| formula | space group | case | method | remark | E_surf [J/m²] |
|---|---|---|---|---|---|
| β-molybdenum diboride(10-17) | - | - | DFT (r2SCAN) | - | 2.89 |
| tetragonal LaMnTi2O6(2 1 1) | No. 137 | - | DFT (r2SCAN) | - | 1.44 |
| Ca4Ga6O13 | I-43m | (321) surface | DFT (r2SCAN) | may be polar | 1.23 |
| tetragonal LaCuAl3(1 0 0) | No. 107 | - | DFT (r2SCAN) | - | 1.36 |